First-principles data

We ran SevenNet-0 (machine-learned potential) on GaAl3InCuSe8 (R3m) and found that its elastic constant C44 is 15.04 GPa, its Poisson's ratio (Hill) is 0.383, its speed of sound (longitudinal, polycrystalline) is 4.303 km/s, its polycrystalline transverse sound velocity is 1.877 km/s and its Debye temperature from elastic constants is 223.2 K. We ran r2SCAN on KNa2BiBr6 (R3) (+0.8% biaxial strain in the (0001) plane) and found that its strain-induced change in total energy is 0.329 meV/atom and its half-trace of the in-plane stress tensor (compression negative) is 0.193 GPa. When M'-TaYO4 (under biaxial strain of +2% in the (100) plane, other dimensions fixed) is calculated with r2SCAN, the strain-induced change in total energy is 10.13 meV/atom and the half-trace of the in-plane stress tensor (compression negative) is 6.266 GPa. When ZnAu2Ti (I4/mmm) (at the lattice parameters of TiPd2Zn) is calculated with r2SCAN, the mean nearest-neighbour distance is 2.714 Å and the mean bond length between the Au site and its 12 nearest neighbours is 2.741 Å. We ran r2SCAN on Sr2BaAs2 (P-3m1) (remark: doubtful: two programs disagree under PBEsol) and found that its calculated energy band gap is 1.75 eV. When Lu2AgP2O (C2/m) is calculated with HSE06 (remark: doubtful: it includes the strain energy of another functional's geometry), the formation enthalpy is -1.70 eV per atom. When CdSiN2 (I-42d) is calculated with SOGGA, the formation enthalpy is -0.69 eV per atom. We ran HSEsol on ordered GeS0.8Te0.2 (C2/m) and found that its calculated Eg^dir is 0.214 eV. We ran LDA on LaCaCsCl6 (P312) (remark: doubtful: it relaxed to a cell whose proportions differ from the given one's by over 8%) and found that its reciprocal of the direction-averaged inverse hole effective mass is 2.076 m_e, its G_Hill is 4.72 GPa, its Hill Young's modulus EH is 12.61 GPa, its elastic constant C11 is 30.27 GPa and its elastic constant C12 is 20.19 GPa. When MgScIrGe (F-43m) is calculated with PET-OMat-S (machine-learned potential), the volume is 16.4 A^3/atom. We ran r2SCAN+D3(BJ) on C3IN (P2_1/m) (at the lattice parameters of C3BrN) (remark: without LO-TO splitting) and found that its ω_max(Γ) is 2308 cm-1. When Al2B4As3Sb3 (P3m1) is calculated with CAM-B3LYP+SOC, the calculated energy band gap is 3.68 eV. When ScInW2N6 (Pm) (-1% biaxial strain in the (100) plane) is calculated with HSE06, the lattice constant a is 5.378 Å, the unit-cell parameter b is 3.459 Å, the unit-cell edge length c is 7.862 Å, the ρ_calc is 7.263 g/cm³, the mean nearest-neighbour distance is 1.904 Å and the minimum first-shell coordination distance d_min of In is 2.129 Å. We ran MACE-MPA-0 (machine-learned potential) on CdAgCaSi2 (I-4m2) and found that its lowest optical-branch frequency at the BZ center (negative for an imaginary mode) is 74.71 cm-1. We ran PBEsol on Ti3ZrC2S2 (P3m1) and found that its DOS within ~0.2 eV of EF is 0.241 states/eV per atom, its G_Hill is 139.3 GPa, its Hill Young's modulus EH is 335.8 GPa, its elastic constant C11 is 344.0 GPa, its elastic constant C12 is 96.29 GPa and its elastic constant C13 is 115.8 GPa. When PdCsBr3 (C2/m) is calculated with r2SCAN, the static εr is 6.0. We ran r2SCAN on BaZnTiSe4 (P4/nbm) and found that its reciprocal of the direction-averaged inverse hole effective mass is 0.769 m_e. When AlPt2CaSr (Imm2) is calculated with HISS+SOC, the calculated energy band gap is 0.00 eV. When VRb2F4 (I4/mmm) (under biaxial strain of +1% in the (001) plane, other dimensions fixed) is calculated with WC, the total magnetic moment per atom is 0.00 Bohr magnetons per atom. When AlMo2 (P6_3/mmc) is calculated with SevenNet-l3i5 (machine-learned potential), the lowest optical-branch frequency at the BZ center (negative for an imaginary mode) is -152.3 cm-1. We ran HSE06 on RbCsH2S2 (Pm) (-0.75% isotropic strain within the (100) plane) and found that its maximum first-shell bond length around hydrogen is 1.343 Å. We ran PBEsol on Zn2HgMgTe4 (I-42m) and found that its Debye temperature from elastic constants is 182.2 K. We ran PBEsol on InN (F-43m) (-1.2% uniaxial strain along [111]) and found that its strain-induced change in total energy is 1.395 meV/atom and its stress along the uniaxial loading direction (positive for tension) is -2.349 GPa. We ran HSE06 on CoPtMo2 (Pmm2) and found that its volume is 13.8 A^3/atom.